Computed values

compound, symmetry, lab value, functional, compression modulus [GPa]
cubic lanthanum yttrium copper oxide (La3YCu28O48), Fm-3, -, r²SCAN+U, 200
Sc4Te2Se, R-3m, -, r2SCAN, 66
triclinic Ca8La8Mn7Fe8RhO48, P1, -, r²SCAN+U, 185
tetragonal Al2TeS2, I4_1md, -, r2SCAN, 31
Nb2Ga5, P4/mbm, -, r2SCAN, 121
bcc molybdenum, -, "bulk modulus = 261.2 GPa (bcc, polycrystal, 298 K)", LDA, 294
tetragonal intermetallic Sc3Ir4Zn, P4/mmm, -, r2SCAN, 190
CaAgSeF, P4/nmm, -, r²SCAN+rVV10, 70
orthorhombic strontium tin antimonide (SrSn3Sb4), Pnma, -, r²SCAN+rVV10, 35
orthorhombic cesium indium telluride (CsInTe), Pnma, -, r²SCAN+rVV10, 16
orthorhombic BaW2O6(TeO3), Pnma, -, r2SCAN, 73
orthorhombic calcium scandium sulfide (CaSc2S4), Pnma, -, r²SCAN+rVV10, 79
monoclinic Sc4C2Br5, C2/m, -, r²SCAN+rVV10, 44
orthorhombic rubidium gallium oxide (RbGaO2), Pbca, -, r2SCAN, 69
cubic tantalum indium arsenide (TaIn15As16), I-43m, -, r²SCAN+rVV10, 61
tetragonal intermetallic DyCu2Ga2, I4/mmm, -, r2SCAN, 105
rhombohedral Cs6OBr4, R-3c, -, r2SCAN, 11
bcc elemental chromium, -, bulk modulus = 160 GPa (298 K), r2SCAN, 107
monoclinic SrCaLaNbO6, Pc, -, r2SCAN, 136
hexagonal GeSb2Te4, R-3m, -, r²SCAN+D4, 31
orthorhombic intermetallic LaCu4Ag, Cmmm, -, r2SCAN, 102
Ba4RuO6, R-3c, -, r2SCAN, 88
hexagonal strontium nickel germanide (SrNi3Ge2), P6_3/mmc, -, r2SCAN, 101
orthorhombic rhodium germanide (Rh2Ge), Pnma, -, r2SCAN, 222
hexagonal La3CuGeSe7, P6_3, -, r²SCAN+rVV10, 58
tetragonal intermetallic TiNi15Al4, P4/mmm, -, r2SCAN, 205
Ba3Ge5, Cmcm, -, LDA, 45
triclinic mercury zinc manganese selenide (Hg8Zn3MnSe12), P1, -, r²SCAN+rVV10, 57
rhombohedral ordered Hg0.2Cd0.8Te, R3m, -, r2SCAN, 40
YPd2Ge, Pnma, -, r2SCAN, 127
cubic platinum bismuth antimonide (PtBiSb), P2_13, -, PBEsol, 107
monoclinic intermetallic Au6InAl2, C2/c, -, r²SCAN+rVV10, 115